Simulation summary

Formula, Symmetry, System, Method, Remark, Result
rhombohedral TiZr3Hf3N8, "R-3m, no. 166", "neutral zirconium antisite on the hafnium site, 30-atom host supercell", GGA-PBEsol, -, electronic density of states near the Fermi level (within about 0.4 eV) 0.239 states/eV per atom
tetragonal Rb2TeO4, "I4/mmm, no. 139", "neutral rubidium monovacancy, 35-atom host supercell", r2SCAN+D3(BJ), -, total magnetization of the cell 1 μ_B; largest local spin magnetic moment μ_spin 0.065 μ_B
rhombohedral GaInO2, "R-3m, no. 166", -, PBEsol+D3(BJ), doubtful: it includes the strain energy of another functional's geometry, ΔEf -1.6 eV per atom
Heusler InAu2Dy, -, "(110) surface plane, slab thickness = 4.9 Å", GGA-PBEsol, -, surface formation energy 0.9 J m-2
orthorhombic RhMnP, "Pnma, no. 62", "(001) surface plane, slab thickness = 7.0 Å", r²SCAN, -, electronic density of states near the Fermi level (within about 0.2 eV) 0.495 states/eV per atom; spin polarization near the Fermi level -7.44 %; largest local spin magnetic moment μ_spin 4.054 μ_B
Ba2AuCu, Amm2, "(010) surface, 11.3 Å film", SCAN+rVV10, doubtful, electronic density of states near the Fermi level (within about 0.2 eV) 0.795 states/eV per atom
tetragonal AuPdZr2, "P4/mmm, no. 123", "cadmium substitutional on gold, 1-in-8 replacement", optB88-vdW, -, electronic density of states near the Fermi level (within about 0.4 eV) 0.993 states/eV per atom
Sr2Ag2In, C2/c, "(010) surface, 12.2 Å film", GGA-PBEsol, -, mean distance to the closest neighbouring atom 2.968 Å; slab thickness between the outermost nuclei 10.85 Å; shortest interatomic distance d_min 2.736 Å
monoclinic La4SbAs2Te, "P2/m, no. 10", -, r²SCAN, -, lattice parameter a 7.758 Å; b 4.477 Å; cell parameter along the c axis 7.840 Å
triclinic GeSiC, "P1, no. 1", "neutral silicon antisite on the germanium site (site 4 of 4), 48-atom host supercell", r²SCAN, -, mean radial displacement of the defect's first coordination shell (positive outward) -0.071 Å; displacement d_max of the most displaced host atom 0.072 Å
rhombohedral ZnGaInO4, "R3m, no. 160", "erbium substitutional on indium, 1-in-4 replacement", GGA-PBEsol, -, total magnetization of the cell 3 μ_B; largest local spin magnetic moment μ_spin 2.833 μ_B
orthorhombic AlGa2N2P, "Imm2, no. 44", "neutral aluminum antisite on the phosphorus site, relative to the pure elements, supercell of 30 atoms", HSE06, -, ΔEf 3.1 eV